* the reaction N2H4* → 2 NH2* on Ir(111) precovered with 7.8 NH per nm², 1.03 nm² cell: optB88-vdW//rev-vdW-DF2 (remark: the same calculation in rev-vdW-DF2 missed its lab check on clean surfaces' barriers; the layer rearranges into a higher form than its reference, and a lower one may exist; the barrier may be too high, as the path starts above the reactants' lowest state) activation energy (E_a) relative to the adsorbed reactant state 0.58 eV
* monoclinic hafnium(IV) oxide (space group No. 14), Ni-for-Hf substitution, total magnetic moment 2 μB for q = 0 and 1 μB for q = -1: HSE06 hybrid DFT (remark: the spin is unsure) acceptor ionization energy (0/-1) 1.00 eV, E_CBM - E(0/-1) 4.72 eV